According to HSE06, the (102) face of BaCuTeF (space group P4/nmm, no. 129) (CuF-terminated, with BaTe beneath, from the bulk band edges) has an E<sub>vac</sub> − E<sub>VBM</sub> of 4.12 eV. At the HSE06 level, the (11-20) face of Sr<sub>6</sub>Ni<sub>5</sub>O<sub>15</sub> (space group R32, no. 155) (terminated by 3 Sr, with 3 O beneath, from the bulk band edges) shows an E<sub>vac</sub> − E<sub>VBM</sub> of 4.63 eV. According to r²SCAN, the (001) face of K<sub>2</sub>PO<sub>3</sub>F (dipotassium monofluorophosphate) (space group Pnma, no. 62) (K-terminated, with 2 O beneath, from the bulk band edges) has an E<sub>vac</sub> − E<sub>VBM</sub> of 5.24 eV. According to HSE06, the (110) surface of AgInTe2 (space group I-42d) (ending in AgInTe2 over AgInTe2, from the bulk band edges) has an E<sub>vac</sub> − E<sub>VBM</sub> of 5.44 eV. At the r2SCAN+rVV10 level, the (010) surface of MgHg3Te4 (space group Pmn21) (ending in MgHgTe2 over Hg2Te2, from the bulk band edges) shows an E<sub>vac</sub> − E<sub>VBM</sub> of 5.25 eV. At the HSE06 level, the (110) face of Al<sub>4</sub>CON<sub>2</sub> (space group I-42m, no. 121) (Al<sub>2</sub>N<sub>2</sub>-terminated, with Al<sub>2</sub>CO beneath, from the bulk band edges) shows an E<sub>vac</sub> − E<sub>VBM</sub> of 5.78 eV. At the HSE06 level, the (100) surface of Y2ZnS4 (space group Pnma) (ending in Y over 2 S, from the bulk band edges) shows an E<sub>vac</sub> − E<sub>VBM</sub> of 7.07 eV. According to HSE06, the (110) face of CdSnSbP (space group Cc, no. 9) (terminated by a half layer of Sb, with Cd beneath, from the bulk band edges) has an E<sub>vac</sub> − E<sub>VBM</sub> of 4.76 eV. At the r²SCAN level, the (010) face of Ge(SO<sub>3</sub>)<sub>2</sub> (space group P2<sub>1</sub>/c, no. 14) (O-terminated, with O, S, O and Ge beneath, from the bulk band edges) shows an E<sub>vac</sub> − E<sub>VBM</sub> of 9.91 eV. According to r2SCAN+rVV10, the (107) face of BaSr<sub>3</sub>Bi<sub>2</sub>O (space group I4mm, no. 107) (Bi-terminated, with Ba, Sr, O (out of SrO) and Sr beneath, from the bulk band edges) has an E<sub>vac</sub> − E<sub>VBM</sub> of 3.30 eV. According to HSE06, the (11-20) face of Y<sub>3</sub>CuSnS<sub>7</sub> (space group P6<sub>3</sub>, no. 173) (terminated by a half layer of Cu<sub>2</sub>Sn<sub>2</sub>S<sub>2</sub>, with YS<sub>2</sub> beneath, from the bulk band edges) has an E<sub>vac</sub> − E<sub>VBM</sub> of 6.47 eV. According to HSE06, the (01-11) face of BaCoO<sub>2</sub> (space group P3<sub>1</sub>21, no. 152) (terminated by a half layer of O, with a half layer of Ba, a half layer of O and Co beneath, from the bulk band edges) has an E<sub>vac</sub> − E<sub>VBM</sub> of 4.03 eV. According to r2SCAN+rVV10, the (001) face of C<sub>5</sub>H<sub>3</sub>ClCuNS (space group P2<sub>1</sub>/c, no. 14) (H-terminated, with H, C (out of CH), C (out of CN), Cl (out of CSCl), C, C, CS (out of CSCl), N (out of CN), H (out of CH), Cu and H beneath, from the bulk band edges) has an E<sub>vac</sub> − E<sub>VBM</sub> of 4.42 eV. According to HSE06, the (100) face of CaCuF<sub>4</sub> (space group I4/mcm, no. 140) (terminated by 2 F, with CaCu beneath, from the bulk band edges) has an E<sub>vac</sub> − E<sub>VBM</sub> of 9.87 eV. At the HSE06 level, the (110) surface of In7GaO12 (space group C2/c) (ending in InO2 over In2O2, from the bulk band edges) shows an E<sub>vac</sub> − E<sub>VBM</sub> of 6.91 eV. At the HSE06 level, double perovskite Cs2NaBiF6(100) (Cs2F2-terminated, with NaBiF4 beneath, from the bulk band edges) shows an E<sub>vac</sub> − E<sub>VBM</sub> of 6.18 eV. According to r²SCAN, the (110) face of half-Heusler TaRuSb (TaRuSb-terminated, with TaRuSb beneath, from the bulk band edges) has an E<sub>vac</sub> − E<sub>VBM</sub> of 4.49 eV. At the HSE06 level, the (110) face of popovite (Cu<sub>5</sub>O<sub>2</sub>(AsO<sub>4</sub>)<sub>2</sub>) (CuO-terminated, with O beneath, from the bulk band edges) shows an E<sub>vac</sub> − E<sub>VBM</sub> of 7.53 eV. According to r²SCAN, the (102) face of SrZnAsF (space group P4/nmm, no. 129) (ZnF-terminated, with As beneath, from the bulk band edges) has an E<sub>vac</sub> − E<sub>VBM</sub> of 3.73 eV. At the HSE06 level, the (110) surface of Ir3Si7 (space group Im-3m) (ending in half a plane of Si over IrSi, from the bulk band edges) shows an E<sub>vac</sub> − E<sub>VBM</sub> of 4.72 eV. At the r²SCAN level, the (001) face of CrCoSi (space group Pnma, no. 62) (Cr-terminated, with Si beneath, from the bulk band edges) shows an E<sub>vac</sub> − E<sub>VBM</sub> of 4.31 eV. According to r2SCAN+rVV10, the (001) face of CuInSiTe<sub>4</sub> (space group I-4, no. 82) (Si-terminated, with 2 Te beneath, from the bulk band edges) has an E<sub>vac</sub> − E<sub>VBM</sub> of 5.38 eV. According to r2SCAN+rVV10, the (010) face of Ba<sub>2</sub>YGaTe<sub>5</sub> (space group Cmc2<sub>1</sub>, no. 36) (terminated by a half layer of Te, with Te beneath, from the bulk band edges) has an E<sub>vac</sub> − E<sub>VBM</sub> of 5.57 eV. According to r2SCAN+rVV10, the (11-2) surface of Ag2CdSnSe3S (space group Cm) (ending in Se over Sn, Se and Ag, from the bulk band edges) has an E<sub>vac</sub> − E<sub>VBM</sub> of 5.46 eV.